| formula | space group | system | theory | remark | result | lab value |
|---|---|---|---|---|---|---|
| Ru5Pt | P-6m2, #187 | - | WC | - | average DOS within approximately ±0.2 eV of the Fermi level 0.903 states/eV per atom | - |
| Ba3Pb2 | P43212, #96 | - | DFT (LDA) | - | mean atomic volume 38.0 A^3/atom | - |
| HfSnS4 | P2/m, #10 | - | rVV10 | - | mean atomic volume 23.3 A^3/atom | - |
| NaAgSe | P4/nmm, #129 | -1.5% (001) biaxial strain | DFT (LDA) | - | E(ε) − E(0) 2.361 meV/atom; mean in-plane stress σ∥ (positive = tensile) -1.203 GPa | - |
| NiAs-type chromium monoantimonide | - | +2% uniaxial deformation along [11-20], cell otherwise fixed | DFT (r2SCAN) | - | average DOS within approximately ±0.2 eV of the Fermi level 0.426 states/eV per atom; average Fermi velocity 5.034 10⁵ m/s; spin polarization near the Fermi level 71.44 %; maximum site-projected spin moment 3.368 μB | unstrained CrSb (B8_1 (NiAs type), P63/mmc): ordered moment = 2.7 μB (for Cr, given as 2S, below Neel point, neutron diffraction) |
| Cs2AuO4 | I4/mmm, #139 | - | DFT-PBEsol | doubtful | E_f -0.50 eV per atom | - |
| WNbS4 | - | atomically thin sheet | DFT (r2SCAN) | - | average DOS within approximately ±0.2 eV of the Fermi level 0.410 states/eV per atom | - |
| TaVCSi | R3m, #160 | at p = 15 GPa | DFT-PBE | - | length of lattice vector a 2.961 Å; cell length c 19.14 Å; mass density 9.322 g/cm^3; nearest-neighbor distance averaged over all atoms 2.180 Å; d_min(Si–first shell) 2.590 Å; largest Si–ligand distance in the first coordination shell 2.961 Å | - |